Simulation summary

Ni₅As₄ (space group C2/m) by r²SCAN → Ni 3d partial density of states at the Fermi level per eV per Ni atom 0.62, As 4s partial density of states at the Fermi level per eV per As atom 0.048, As 4p partial density of states at the Fermi level per eV per As atom 0.40
Y₂RuRh (space group Fm-3m) by r²SCAN → Y 4d partial density of states at the Fermi level per eV per Y atom 0.32, Ru 4d partial density of states at the Fermi level per eV per Ru atom 0.52, Rh 4d partial density of states at the Fermi level per eV per Rh atom 0.31
Mn₂PaSe₆ (space group C2/m) by r²SCAN+rVV10 → Mn 3d partial density of states at the Fermi level per eV per Mn atom 0.44, Pa 6d partial density of states at the Fermi level per eV per Pa atom 0.17, Pa 5f partial density of states at the Fermi level per eV per Pa atom 0.60, Se 4p partial density of states at the Fermi level per eV per Se atom 0.40
LaScMg₆ (space group P4/mmm) by r²SCAN → La 5d partial density of states at the Fermi level per eV per La atom 2.18, La 4f partial density of states at the Fermi level per eV per La atom 0.11, Sc 3d partial density of states at the Fermi level per eV per Sc atom 2.33
CuHfTiS4 (space group Imma) by r²SCAN → Cu 3d partial density of states at the Fermi level per eV per Cu atom 0.062, Hf 5d partial density of states at the Fermi level per eV per Hf atom 0.31, Ti 3d partial density of states at the Fermi level per eV per Ti atom 1.50, S 3p partial density of states at the Fermi level per eV per S atom 0.073
MnFe₆Co₂ (space group C2/m) by r²SCAN → Mn 3d partial density of states at the Fermi level per eV per Mn atom 0.63, Fe 3d partial density of states at the Fermi level per eV per Fe atom 0.62, Co 3d partial density of states at the Fermi level per eV per Co atom 0.33
SrCu₄Ga₆ (space group P-6m2) by r²SCAN → Sr 4d partial density of states at the Fermi level per eV per Sr atom 0.29, Cu 3d partial density of states at the Fermi level per eV per Cu atom 0.076, Ga 4s partial density of states at the Fermi level per eV per Ga atom 0.080, Ga 4p partial density of states at the Fermi level per eV per Ga atom 0.27
TiTa2VC4 (space group P2/m) by r²SCAN → Ti 3d partial density of states at the Fermi level per eV per Ti atom 0.37, Ta 5d partial density of states at the Fermi level per eV per Ta atom 0.27, V 3d partial density of states at the Fermi level per eV per V atom 0.95, C 2p partial density of states at the Fermi level per eV per C atom 0.13
Ho₅Ir₃ (space group P4/ncc) by r²SCAN → Ho 5d partial density of states at the Fermi level per eV per Ho atom 0.63, Ir 5d partial density of states at the Fermi level per eV per Ir atom 0.18
Sc3PdAl2 (space group P4/mmm) by r²SCAN → Sc 3d partial density of states at the Fermi level per eV per Sc atom 0.51, Pd 4d partial density of states at the Fermi level per eV per Pd atom 0.18, Al 3p partial density of states at the Fermi level per eV per Al atom 0.17
europium(III) oxyiodide (space group P4/nmm) by r²SCAN+rVV10 → Eu 5d partial density of states at the Fermi level per eV per Eu atom 0.036, Eu 4f partial density of states at the Fermi level per eV per Eu atom 1.23, O 2p partial density of states at the Fermi level per eV per O atom 0.17, I 5p partial density of states at the Fermi level per eV per I atom 0.59
6H-barium ruthenium trioxide (space group P6₃/mmc) by r²SCAN → Ba 5d partial density of states at the Fermi level per eV per Ba atom 0.024, Ru 4d partial density of states at the Fermi level per eV per Ru atom 0.78, O 2p partial density of states at the Fermi level per eV per O atom 0.12
RbCr₄TiSe₈ (space group C2/m) by r²SCAN → Cr 3d partial density of states at the Fermi level per eV per Cr atom 0.18, Ti 3d partial density of states at the Fermi level per eV per Ti atom 0.73, Se 4p partial density of states at the Fermi level per eV per Se atom 0.057
SrTi₂Sb₂O (space group P4/mmm) by r²SCAN → Sr 4d partial density of states at the Fermi level per eV per Sr atom 0.031, Ti 3d partial density of states at the Fermi level per eV per Ti atom 0.14, Sb 5s partial density of states at the Fermi level per eV per Sb atom 0.001, Sb 5p partial density of states at the Fermi level per eV per Sb atom 0.13, O 2p partial density of states at the Fermi level per eV per O atom 0.015
SrRhAl4Si2 (space group P4/mmm) by r²SCAN → Sr 4d partial density of states at the Fermi level per eV per Sr atom 0.15, Rh 4d partial density of states at the Fermi level per eV per Rh atom 0.11, Al 3p partial density of states at the Fermi level per eV per Al atom 0.19, Si 3p partial density of states at the Fermi level per eV per Si atom 0.15
CaZn₂ (space group Fd-3m) by r²SCAN → Ca 3d partial density of states at the Fermi level per eV per Ca atom 0.72, Zn 3d partial density of states at the Fermi level per eV per Zn atom 0.008
HfRh₂Cu (space group Fm-3m) by r²SCAN → Hf 5d partial density of states at the Fermi level per eV per Hf atom 0.55, Rh 4d partial density of states at the Fermi level per eV per Rh atom 0.69, Cu 3d partial density of states at the Fermi level per eV per Cu atom 0.26
MgIrAl (space group P-62m) by r²SCAN → Ir 5d partial density of states at the Fermi level per eV per Ir atom 0.33, Al 3p partial density of states at the Fermi level per eV per Al atom 0.30
Pt₃Cu (space group R-3m) by r²SCAN → Pt 5d partial density of states at the Fermi level per eV per Pt atom 1.23, Cu 3d partial density of states at the Fermi level per eV per Cu atom 0.38
Ti₆Ga₂C (space group P-62m) by r²SCAN → Ti 3d partial density of states at the Fermi level per eV per Ti atom 0.72, Ga 4s partial density of states at the Fermi level per eV per Ga atom 0.008, Ga 4p partial density of states at the Fermi level per eV per Ga atom 0.14, C 2p partial density of states at the Fermi level per eV per C atom 0.027
CaAl₃ (space group Pmmn) by r²SCAN → Ca 3d partial density of states at the Fermi level per eV per Ca atom 0.37, Al 3p partial density of states at the Fermi level per eV per Al atom 0.26
CaCu5-type LaCu₅ by r²SCAN → La 5d partial density of states at the Fermi level per eV per La atom 1.35, La 4f partial density of states at the Fermi level per eV per La atom 0.091, Cu 3d partial density of states at the Fermi level per eV per Cu atom 0.16
Sc₂VCo₂ (space group C2/c) by r²SCAN → Sc 3d partial density of states at the Fermi level per eV per Sc atom 0.68, V 3d partial density of states at the Fermi level per eV per V atom 1.27, Co 3d partial density of states at the Fermi level per eV per Co atom 0.47
PdAg2F (space group P4/mmm) by r²SCAN → Pd 4d partial density of states at the Fermi level per eV per Pd atom 0.46, Ag 4d partial density of states at the Fermi level per eV per Ag atom 0.045, F 2p partial density of states at the Fermi level per eV per F atom 0.039
Pt₃Ge (space group Cmcm) by r²SCAN → Pt 5d partial density of states at the Fermi level per eV per Pt atom 0.39, Ge 4s partial density of states at the Fermi level per eV per Ge atom 0.11, Ge 4p partial density of states at the Fermi level per eV per Ge atom 0.18
brownmillerite-type Ca₂MnGaO₅ (space group Pnma) by r²SCAN+U → Ca 3d partial density of states at the Fermi level per eV per Ca atom 0.002, Mn 3d partial density of states at the Fermi level per eV per Mn atom 0.23, Ga 4s partial density of states at the Fermi level per eV per Ga atom 0.001, Ga 4p partial density of states at the Fermi level per eV per Ga atom 0.004, O 2p partial density of states at the Fermi level per eV per O atom 0.048
Ru5RhGa6 (space group Immm) by r²SCAN → Ru 4d partial density of states at the Fermi level per eV per Ru atom 1.48, Rh 4d partial density of states at the Fermi level per eV per Rh atom 0.60, Ga 4s partial density of states at the Fermi level per eV per Ga atom 0.013, Ga 4p partial density of states at the Fermi level per eV per Ga atom 0.12
LaPd₂Zn₄ (space group P4₂/mnm) by r²SCAN → La 5d partial density of states at the Fermi level per eV per La atom 0.86, La 4f partial density of states at the Fermi level per eV per La atom 0.086, Pd 4d partial density of states at the Fermi level per eV per Pd atom 0.12, Zn 3d partial density of states at the Fermi level per eV per Zn atom 0.007
MnFe2Ga3 (space group Cmmm) by r²SCAN → Mn 3d partial density of states at the Fermi level per eV per Mn atom 0.51, Fe 3d partial density of states at the Fermi level per eV per Fe atom 0.68, Ga 4s partial density of states at the Fermi level per eV per Ga atom 0.014, Ga 4p partial density of states at the Fermi level per eV per Ga atom 0.17
Cu6TiTaS8 (space group P-4m2) by r²SCAN → Cu 3d partial density of states at the Fermi level per eV per Cu atom 0.78, Ti 3d partial density of states at the Fermi level per eV per Ti atom 0.34, Ta 5d partial density of states at the Fermi level per eV per Ta atom 0.17, S 3p partial density of states at the Fermi level per eV per S atom 0.59
Hf₂AlSn (space group P2₁/m) by r²SCAN → Hf 5d partial density of states at the Fermi level per eV per Hf atom 0.73, Al 3p partial density of states at the Fermi level per eV per Al atom 0.098, Sn 5s partial density of states at the Fermi level per eV per Sn atom 0.007, Sn 5p partial density of states at the Fermi level per eV per Sn atom 0.086
VCr₂Fe (space group F-43m) by r²SCAN → V 3d partial density of states at the Fermi level per eV per V atom 0.44, Cr 3d partial density of states at the Fermi level per eV per Cr atom 0.36, Fe 3d partial density of states at the Fermi level per eV per Fe atom 0.27